Calculated properties

compound & space group & case & theory & electronic density of states near the Fermi level (within about 0.4 eV) [states/eV per atom] \\
\hline
PtAgCu5Al & R3m & Li substituting for Ag, 1 in 4 & r2SCAN+SOC & 0.342 \\